DFT results

- Mo2AsS2 (P21/m), (010) surface, 9.5 Å film: DFT-PBEsol vacuum work function 4.63 eV
- SrIr2CuGa4 (R-3m), (11-20) facet, 4.2 Å thick layer: DFT-PBEsol vacuum work function 3.27 eV
- Sc4InAl, (11-20) film, about 7 Å thick: DFT (LDA) vacuum work function 4.03 eV
- Mo5Pt4 (I4/mmm), (110) facet, 5.9 Å thick layer: DFT (LDA) vacuum work function 4.48 eV
- Ni6Ge2Si (P-62m), (10-10) facet, 22.2 Å thick layer: DFT (LDA) vacuum work function 4.93 eV
- TaPtSe3Te (Cm), two-dimensional crystal, 1L nanosheet: HSE06+D3(BJ) (remark: doubtful) vacuum work function 4.26 eV
- manganese metal (Mn) (P63/mmc), (0001) facet, 4.0 Å thick layer: DFT (LDA) vacuum work function 5.23 eV; vs observed: Mn (I-43m): work function = 3.83 eV (recommended value)
- V3Ni2 (I4/mmm), (001) facet, 9.5 Å thick layer: DFT-PBEsol vacuum work function 5.19 eV
- ScPtIn2 (I4/mmm), (100) facet, 9.0 Å thick layer: r2SCAN+SOC vacuum work function 4.11 eV
- Rh3Pt (I4/mmm), (100) facet, 9.5 Å thick layer: vdW-DF-C09 vacuum work function 5.26 eV
- rock-salt zinc(II) oxide, (110) facet, 7.6 Å thick layer: DFT-PBEsol vacuum work function 5.02 eV; vs observed: ZnO (P63mc): work function = 4.45 eV (bulk, approximate)
- Ru4Ni3 (C2/m), (001) facet, 22.8 Å thick layer: DFT-PBEsol vacuum work function 4.80 eV
- Sn5Se5S (C2/m), (100) facet, 12.2 Å thick layer: DFT-r2SCAN vacuum work function 5.27 eV
- LiC6 (P6/mmm), (10-10) surface, 11.2 Å film: DFT-r2SCAN vacuum work function 5.66 eV
- EuIrSn2 (Cmcm), (010) facet, 11.0 Å thick layer: HISS vacuum work function 2.97 eV
- Y2Au (Pnma), (010) surface, 14.7 Å film: r2SCAN+D3(BJ) vacuum work function 3.32 eV
- Ca2PdAl3 (P63/mmc), (10-10) facet, 4.8 Å thick layer: DFT-HSE06 vacuum work function 3.20 eV
- Ti6Al2C, (111)-oriented film, roughly 14 angstroms thick, using the ordered phase's crystallographic axes, outermost aluminum atoms replaced by indium: DFT-r2SCAN (remark: doubtful) vacuum work function 4.30 eV
- PuPt2Si2 (P4/nmm), (100) surface, 6.3 Å film: DFT (LDA) (remark: not the ground state) vacuum work function 4.37 eV
- La2AsTe (P4/mmm), (110) facet, 9.4 Å thick layer: DFT-r2SCAN (remark: doubtful) vacuum work function 2.88 eV
- CaNi4Si2 (P42/mnm), (001) surface, 9.0 Å film: DFT-PBEsol vacuum work function 4.05 eV
- IrCo2 (P-6m2), (11-20) facet, 6.5 Å thick layer: DFT-r2SCAN (remark: not the ground state; doubtful) vacuum work function 4.58 eV
- V2Sn (I4/mmm), (110) facet, 4.6 Å thick layer: DFT-PBEsol vacuum work function 4.72 eV
- DyCuOSe (P4/nmm), (100) surface, 3.8 Å film: DFT-PBEsol (remark: not the ground state) vacuum work function 4.56 eV